HSE06+D3(BJ) gives InGaBi2S2 (Cm) a bulk modulus of 26 GPa.
r2SCAN+rVV10 predicts that TiSTe (P63mc, No. 186) has a bulk modulus of 33 GPa.